F diffusion along the Σ3 (110) twist grain boundary in bcc Mo by DFT (r2SCAN) (remark: this method missed its lab check) -> energy of the substitutional F above the most stable state of F there 0.11 eV, energy of the interstitial F above the most stable state of F there 0.00 eV
bulk diffusion of F in Rh by DFT (r2SCAN) (remark: this method missed its lab check) -> energy of the substitutional F above the most stable state of F there 0.00 eV, energy of the pair of substitutional F and a vacancy on Rh sites above the most stable state of F there 0.72 eV, energy of the interstitial F above the most stable state of F there 1.42 eV